Simulation summary

r²SCAN gives an O atom (bonded to 2 In and 2 Ga at 1.85 to 2.50 Å) in amorphous indium-gallium oxide (1:1 In:Ga) (undefected host, quenched structure no. 5) (remark: such values missed their lab check; a learned potential made the glass) a C_Q(¹⁷O) of 3.59 MHz and an EFG tensor asymmetry of 0.77.

PBE0-D3(BJ)/SMD//B3LYP-D4 gives the aqueous cleavage of the Sn-O bond of Sn(CH3)(OH)2-OSn(OH)2CH3 (a cluster model of a tin-oxo resist) by HF with H3O⁺ (3 additional explicit water molecules, 1 M preassociated etchant, incoming ligand binds to the metal first) (remark: this method missed its lab check; the metal has fewer neighbors than in many solids, so may react far more easily than its film; the metal may hold too few waters; ωB97M-V's barriers on metals are below measured ones; forms with a further bridge, which can be much lower, were left out) a decadic logarithm of the Eyring–Polanyi rate per bond in s⁻¹ at 25 °C with the pre-formed etchant complex at 1 mol dm⁻³ of 6.4.

r2SCAN on HSE06 geometries predicts that an In–vacancy defect pair (In_Ga–V_N) in wurtzite GaN (charge +2, spin 1/2, about Cs symmetry, nucleus: Ga with 4 N at 1.92 to 1.99 Å, 6.33 Å from the atom with the most spin, mean of 2 alike) has an e²qQ/h for ⁶⁹Ga of 14.4 MHz and a N↑ − N↓ in the atom's Voronoi cell of 0.003 electrons.

r2SCAN + dilute-defect thermodynamics with r2SCAN vibrations predicts that a Si antisite on the W site in WSi2 [I4/mmm] (remark: not checked against measurements; may not be converged with the cell's size) has a log₁₀ of the thermal-equilibrium defect concentration per lattice site at 400 °C at exact stoichiometry of -28.0, a log10 ceq (per lattice site) at 400 °C, Si-rich by 0.2 at.% of -9.6 and a log10 ceq (per lattice site) at 400 °C, W-rich by 0.2 at.% of -60.0.

r²SCAN predicts that amorphous Zr2Al2O7 with one added Sn atom (charge state 0, averaged over the lowest-energy site in each cell) (remark: not checked against measurements; a learned potential made the glass; charge or spin leaves the guest in some cells) has a solution energy with bulk tin as the reference state of 3.09 eV and a solution energy (atomic Sn reference) of -0.04 eV.

r2SCAN with HSE06 band edges predicts that a substitutional Pd impurity at the La site in rhombohedral perovskite LaAlO3 has a maximum stable charge state, q_max of 1 e and a lowest stable charge state of -3 e.

HSE06 predicts that a substitutional Au impurity at the Al site in YAl3N4 [Cm] (ordered alloy, Wyckoff position 2a, coordinated by 4 N at an average distance of 1.96 Å) has an E_ZPL (electron capture, initial charge -1) of 2.15 eV, a lattice reorganization energy λ (e⁻ capture, initial q = -1) of 0.70 eV, an avg. phonon energy (e⁻ capture at q = -1) of 56 meV, a configuration-coordinate crossing-point barrier for electron capture by the -1 charge state of 0.74 eV, a luminescence band maximum for radiative capture of an electron by the defect with charge -1 of 1.44 eV and an emission FWHM at 300 K for electron capture in charge state -1 of 0.52 eV.

r2SCAN-D4//ωB97X-D3(BJ) gives the gas-phase dissociative ionization e⁻ + Si(OMe)3(Me-amd) → Si(OMe)3 + Me-amd⁺ (rearranged) + 2 e⁻ (Me-amd: N,N'-dimethylacetamidinato) (remark: not checked against measurements) a reaction threshold energy from thermochemistry at 0 K of 12.29 eV.